a-InGaZnO₄ (cooling rate 270 K/ps), In atom (with a share of the trapped electrons; neighbours O at 2.07, 2.30 and 2.56 Å; H at 2.07 Å; nearest metal In at 2.84 Å; 1.93 Å from the defect) at an O vacancy holding one H (charge -1; as H on metal; the missing O was bonded to 2 In and 1 Zn; nearest metals In at 1.9 Å, In at 2.0 Å, In at 2.6 Å, Ga at 3.2 Å and Ga at 3.3 Å) by r2SCAN ΔSCF (remark: not checked against measurements; a learned potential made the glass; metals trap two of the electrons, and in HSE06 such forms are almost never as stable as charge +1; includes a lasting rearrangement of the glass; without the cell's charged background, about 0.2 eV higher per unit of positive charge) -> XPS chemical shift ΔEb of the In 3d level relative to its mean in the defect-free film -0.15 eV